Computed values

Cd2HgZnSeTe3 in #25; B1WC; computed band gap: 1.1 eV
Zn3S2Se in #186, at 8 GPa; GGA-PBEsol; computed band gap: 1.9 eV
Ga4Se3S in #186, at 1.5 GPa; HSE06+D3; computed band gap: 1.8 eV
Sn2Si4GeC in #6, at 6 GPa; HSE; computed band gap: 0.0 eV